Calculated properties

r2SCAN+rVV10 predicts that TiP [P6_3/mmc] (on the lattice of TiAs) has a DOS within ~0.2 eV of EF of 0.489 states/eV per atom.
DFT-PBE gives Fe3Co3Ga2C [P4mm] (-0.5% biaxial strain in the (001) plane) a DOS within ~0.2 eV of EF of 0.683 states/eV per atom, a spin polarization near EF of -59.95 % and a largest atomic spin magnetic moment of 2.445 μB.
AM05 gives HfTe2 [P-3m1] a DOS within ~0.2 eV of EF of 0.303 states/eV per atom and a mean carrier speed at the Fermi energy of 5.210 10⁵ m/s.
DFT (LDA) gives InLiO [P4/mmm] (+1.5% biaxial strain in the (001) plane, other dimensions held) a DOS within ~0.2 eV of EF of 0.156 states/eV per atom, a total energy per atom referenced to zero strain of 3.195 meV atom⁻¹ and an average in-plane stress (tensile positive) of 2.530 GPa.
DFT (LDA) predicts that a sheet of VNbS4 (+4% biaxial strain in its plane) has a DOS within ~0.2 eV of EF of 0.869 states/eV per atom, a spin polarization near EF of -21.76 %, a largest atomic spin magnetic moment of 0.458 μB, a total energy per atom referenced to zero strain of 40.30 meV atom⁻¹ and a mean in-plane 2D stress (positive = tensile) of 5.095 N/m.
DFT-r2SCAN gives PdTeSe [P3m1] (-2% biaxial strain in the (11-20) plane) a DOS within ~0.2 eV of EF of 0.455 states/eV per atom.
AM05 gives ScBiFe2O6 [R3] (spins ferromagnetic) a DOS within ~0.2 eV of EF of 0.507 states/eV per atom, a spin polarization near EF of -99.94 % and a largest atomic spin magnetic moment of 3.297 μB.
rSCAN gives ordered W0.5Mo0.5N [P6_3/mmc] (-1.6% biaxial strain in the (0001) plane) a DOS within ~0.2 eV of EF of 0.327 states/eV per atom.
DFT-r2SCAN gives FeCoNiSi6 [Imm2] a DOS within ~0.2 eV of EF of 0.371 states/eV per atom.
DFT-r2SCAN gives Li2CuAs [Fm-3m] a DOS within ~0.2 eV of EF of 0.272 states/eV per atom and a mean carrier speed at the Fermi energy of 5.549 10⁵ m/s.
DFT (LDA) gives RhCoPt2 [C2/m] a DOS within ~0.2 eV of EF of 1.561 states/eV per atom, a mean carrier speed at the Fermi energy of 2.863 10⁵ m/s, a spin polarization near EF of -6.88 % and a largest atomic spin magnetic moment of 1.774 μB.
PBE+D3(BJ) gives VSn2S3Se3 [P3m1] (-2% biaxial strain in the (0001) plane) a DOS within ~0.2 eV of EF of 0.196 states/eV per atom, a spin polarization near EF of 65.66 %, a largest atomic spin magnetic moment of 1.178 μB, a total energy per atom referenced to zero strain of 7.877 meV atom⁻¹ and an average in-plane stress (tensile positive) of -2.994 GPa.
DFT-r2SCAN predicts that TaWRh6 [P4/mmm] has a DOS within ~0.2 eV of EF of 0.572 states/eV per atom.
DFT-r2SCAN gives a 2D sheet of AsNbTe4 a DOS within ~0.2 eV of EF of 0.402 states/eV per atom.
DFT-PBEsol gives Sn3Pb3Si2 [Pmm2] a DOS within ~0.2 eV of EF of 0.188 states/eV per atom.
DFT-r2SCAN gives SnPtSe4 [P-3m1] a DOS within ~0.2 eV of EF of 0.113 states/eV per atom.
DFT (LDA) gives a sheet of Hf2VS6 a DOS within ~0.2 eV of EF of 0.467 states/eV per atom, a spin polarization near EF of 74.91 % and a largest atomic spin magnetic moment of 0.886 μB.
DFT (LDA) predicts that Ta2W2CN3 [Cm] has a DOS within ~0.2 eV of EF of 0.470 states/eV per atom.
DFT-r2SCAN gives PtAl4 [C2/m] (at 10 GPa) a DOS within ~0.2 eV of EF of 0.285 states/eV per atom.
PW91 gives hcp Co [P63/mmc] a DOS within ~0.2 eV of EF of 0.904 states/eV per atom, a spin polarization near EF of -64.65 % and a largest atomic spin magnetic moment of 1.561 μB. Measurements on it find an ordered moment of 1.72 μB (for Co, 0 K, neutron diffraction).
DFT-PBEsol predicts that Ca2CdH6 [I4/mmm] (on the lattice of Ca2HgH6) has a DOS within ~0.2 eV of EF of 0.022 states/eV per atom.
DFT-r2SCAN gives C15 Laves phase BaPd2 (remark: doubtful) a DOS within ~0.2 eV of EF of 0.174 states/eV per atom.
revPBE+D3(BJ)+SOC predicts that AgAl [P-6m2] (-1.6% biaxial strain in the (0001) plane) has a DOS within ~0.2 eV of EF of 0.219 states/eV per atom and a mean carrier speed at the Fermi energy of 9.883 10⁵ m/s.
DFT-PBE gives W2MoN3 [P-6m2] (+2% biaxial strain in the (0001) plane, other dimensions held) a DOS within ~0.2 eV of EF of 0.563 states/eV per atom, a total energy per atom referenced to zero strain of 19.52 meV atom⁻¹ and an average in-plane stress (tensile positive) of 14.25 GPa.
DFT-r2SCAN gives TiNbCu2 [Pmm2] a DOS within ~0.2 eV of EF of 0.682 states/eV per atom and a mean carrier speed at the Fermi energy of 3.943 10⁵ m/s.
RPBE predicts that ordered W0.5Mo0.5Ru3 [P-6m2] (+2% uniaxial strain along [0001]) has a DOS within ~0.2 eV of EF of 1.074 states/eV per atom.
RPBE predicts that B2 CaCd [Pm-3m] has a DOS within ~0.2 eV of EF of 0.711 states/eV per atom and a mean carrier speed at the Fermi energy of 6.804 10⁵ m/s.
DFT-PBE gives Pt2Co2GeSi3 [Pm] a DOS within ~0.2 eV of EF of 0.215 states/eV per atom.
DFT-r2SCAN gives MgSc2Al [Fm-3m] a DOS within ~0.2 eV of EF of 0.612 states/eV per atom and a mean carrier speed at the Fermi energy of 3.579 10⁵ m/s.
DFT-PBEsol gives B2 BeNi a DOS within ~0.2 eV of EF of 0.478 states/eV per atom and a mean carrier speed at the Fermi energy of 4.577 10⁵ m/s.
DFT-r2SCAN predicts that Li3In [Fm-3m] has a DOS within ~0.2 eV of EF of 0.379 states/eV per atom, a mean carrier speed at the Fermi energy of 8.962 10⁵ m/s, a Voigt–Reuss–Hill shear modulus of 15.26 GPa, an isotropic Young's modulus in the Voigt–Reuss–Hill (VRH) scheme of 38.14 GPa, a single-crystal elastic constant C11 of 33.51 GPa and a single-crystal elastic constant C12 of 21.36 GPa.
WC predicts that Sr2HfNbO6 [P4/mmm] (at 3 GPa) has a DOS within ~0.2 eV of EF of 0.215 states/eV per atom.